monoclinic La2YIn3Se6 (C2/m) by PBEsol -> bulk modulus K 40 GPa
orthorhombic La2CuN3 (Immm) by MACE-MPA-0 (machine-learned potential) -> bulk modulus K 134 GPa
LaY2Zn6Al6 (Fmmm) by PET-OMat-S (machine-learned potential) -> bulk modulus K 77 GPa
tetragonal Sr3Al (P4/mmm) by LDA -> bulk modulus K 24 GPa
LiYBr4 (P2/m) by PET-OMAD-S+D3(BJ) (machine-learned potential) -> bulk modulus K 20 GPa
monoclinic SrFeRhAs2 (C2) by PET-OMat-S (machine-learned potential) -> bulk modulus K 70 GPa
W3Ag2Ni (P4/mmm), on the lattice of W3Ir2Ni by r2SCAN -> bulk modulus K 295 GPa
CaLaFe4Si4 (P4/mmm) by r2SCAN -> bulk modulus K 109 GPa
Sc2OsAu (P4/mmm) by r2SCAN -> bulk modulus K 135 GPa
cubic Cr3Mo5 (Im-3m) by r2SCAN -> bulk modulus K 272 GPa
tetragonal CuFeBi (P4/nmm) by PBEsol -> bulk modulus K 90 GPa
monoclinic Tl2BaPb2Te4 (C2/m) by PET-OMat-S (machine-learned potential) -> bulk modulus K 17 GPa